Computed values

1. Mg<sub>3</sub>Zn<sub>2</sub>HgO<sub>6</sub> (space group No. 5), (100) slab, 9.8 Å thick: PBE+U+D3(BJ) valence band maximum below the vacuum level 6.02 eV
2. AlNbAs<sub>2</sub>Br<sub>2</sub> (space group No. 6), two-dimensional crystal, 2-layer slab: optB88-vdW (remark: doubtful) valence band maximum below the vacuum level 5.56 eV
3. ordered SrZr<sub>0.5</sub>Ti<sub>0.5</sub>O<sub>3</sub> (space group No. 87), (100) slab, 8.4 Å thick: PBEsol valence band maximum below the vacuum level 6.09 eV
4. In<sub>2</sub>GaSb<sub>3</sub> (space group No. 44), (010) slab, 13.5 Å thick: PBEsol valence band maximum below the vacuum level 4.45 eV
5. A-type Lu2O3 (space group P-3m1), (0001) surface, 5.8 Å film: r²SCAN valence band maximum below the vacuum level 6.97 eV
6. GaSbSe<sub>2</sub>Te (space group No. 160), two-dimensional crystal, 2-layer slab: r2SCAN+D3(BJ) (remark: doubtful: the k-points may have missed a band edge, or a crossing of bands) valence band maximum below the vacuum level 5.45 eV
7. beta-BeO, (001) slab, 6.7 Å thick: HSEsol valence band maximum below the vacuum level 8.20 eV
8. pyrite-type PtP<sub>2</sub> (space group No. 205), (001) slab, 5.7 Å thick: HSE06 valence band maximum below the vacuum level 5.82 eV
9. ZrOS (space group No. 198), (001) slab, 11.4 Å thick: revPBE valence band maximum below the vacuum level 4.61 eV
10. ordered Zr<sub>0.5</sub>Ti<sub>0.5</sub>O<sub>2</sub> (space group No. 12), (110) slab, 7.4 Å thick: PBEsol valence band maximum below the vacuum level 7.14 eV
11. NaHS (space group No. 11), (100) slab, 11.3 Å thick: r²SCAN valence band maximum below the vacuum level 5.17 eV
12. Ga<sub>2</sub>AlAs<sub>3</sub> (space group No. 156), (11-20) slab, 8.1 Å thick: MS2 valence band maximum below the vacuum level 5.33 eV